We ran PET-OMat-S (machine-learned potential) on ScGaAl2N4 (Cmmm, #65) (-1.2% axial strain in the [100] direction) and found that its energy relative to the unstrained cell is 1.524 meV/atom and its uniaxial stress, positive in tension is -4.311 GPa.
When Ba3Sr3P3ICl2 (Cm) (-1.2% biaxial strain in the (001) plane) is calculated with r2SCAN meta-GGA (remark: without LO-TO splitting), the highest zone-center phonon is 254 cm-1.
We ran DFT (PBEsol) on IrNi2Ge4 (R-3m, #166) and found that its lowest optical phonon at the zone centre (negative if imaginary) is 73.58 cm⁻¹.
We ran DSH on COTe (R3m, #160) and found that its computed smallest direct gap is 5.694 eV.
When Na2YInI6 (R3, #146) is calculated with PET-OMat-S (machine-learned potential), the volume is 42.8 Å³/atom.
We ran r2SCAN meta-GGA on In6GaSb7 (R3m) (remark: without LO-TO splitting) and found that its highest zone-center phonon is 205 cm-1.
When Ti2Fe (Cmcm) is calculated with MACE-MPA-0 (machine-learned potential), the lowest optical phonon at the zone centre (negative if imaginary) is 145.1 cm⁻¹.
When Cs2TlInTe2 (Pm) (1 + 1 superlattice) is calculated with AK13, the mean electronic relative permittivity is 5.216 and the long-wavelength refractive index (mean over directions) is 2.284.
When Al5P2AsBi2 (C2, #5) is calculated with HSE06 hybrid DFT (remark: doubtful), the electron effective mass is 0.30 m_e.
We ran HSE06 hybrid DFT on BaZrS3 (R-3c, #167) and found that its formation energy is -2.04 eV/atom.
When YTiWIr2 (I-4m2, #119) is calculated with PET-OMat-S (machine-learned potential), the formation energy is -0.58 eV/atom.
When MgCd3Zn2O6 (P3m1, #156) is calculated with HSEsol, the computed band gap is 1.31 eV.
When CaAs2N4 (Cc, #9) is calculated with PET-OMat-S (machine-learned potential), the formation energy is -0.04 eV/atom.
When TiPtS3Se (P3m1, #156) ((0001) biaxial strain, ε = -0.8%) is calculated with SCAN (remark: doubtful: the gap is so narrow that the bands may be crossed or inverted), the computed smallest direct gap is 0.346 eV.
When Sr2CoZnO2Se2 (P3m1, #156) ([11-20] axis strained by -1.5%, remaining dimensions unchanged) is calculated with HSE06 hybrid DFT (remark: not the ground state), the mean distance to the nearest neighbour is 2.162 Å, the shortest distance from Se to its first shell of neighbours is 2.476 Å and the longest distance from Se to its first shell of neighbours is 2.508 Å.
When SrNa6F8 (R-3, #148) is calculated with PET-MAD-S 1.6 (machine-learned potential), the volume is 13.8 Å³/atom.
We ran r2SCAN meta-GGA on In3AlP3Sb (Pmm2, #25) ((100) biaxial strain, ε = +1%) and found that its volume is 26.9 Å³/atom.
When CsPbBiCl6 (P312, #149) is calculated with DFT (PBEsol), the volume is 38.2 Å³/atom.
When ZrW2S5Se (Cm, #8) is calculated with rev-vdW-DF2, the volume is 20.1 Å³/atom.
We ran HSE06 hybrid DFT on W3VC4 (Cmm2, #35) and found that its computed band gap is 0.00 eV.
We ran DSH on Sr2Ga2Si2PN5 (P1) (on the lattice of Sr2Al2Si2PN5) and found that its computed smallest direct gap is 4.098 eV.
When Ca2Mg3Pd2 (C2/m) (+2% biaxial strain in the (001) plane) is calculated with PET-OMat-S (machine-learned potential), the lowest optical phonon at the zone centre (negative if imaginary) is 72.11 cm⁻¹.
We ran HISS on AgHg2AlSe2S2 (Cm) and found that its electron effective mass is 0.17 m_e.
When RuSi4P4 (P1, #1) is calculated with BLYP, the volume is 18.3 Å³/atom.
We ran r2SCAN meta-GGA on La2Au4Zn3Cd (C222, #21) and found that its mean distance from Cd to its 8 nearest neighbours is 2.857 Å.
We ran DFT (PBEsol) on L12 CrPd3 (Pm-3m, #221) (remark: not the ground state) and found that its magnetic moment is 0.65 μB/atom.
When CsNa2BiBr6 (R3, #146) ((0001) biaxial strain, ε = +2.4%) is calculated with r2SCAN+D4, the static dielectric constant is 8.5.
When Mo2CrMn3 (R-3m, #166) (+1% biaxial strain parallel to (0001), zero out-of-plane strain) is calculated with HSE06 hybrid DFT, the computed band gap is 0.00 eV.
We ran PET-OMat-S (machine-learned potential) on NbWAl (Imma, #74) and found that its formation energy is -0.10 eV/atom.
When InAl3As4 (Pmm2, #25) is calculated with DFT (PBEsol) (remark: without LO-TO splitting), the highest zone-center phonon is 369 cm-1.
When Zr4N2SbS (P-6m2) is calculated with DFT (PBEsol), the formation energy is -1.55 eV/atom.
We ran MACE-MPA-0 (machine-learned potential) on IrPt3Rh4 (R-3m, #166) and found that its formation energy is 0.02 eV/atom.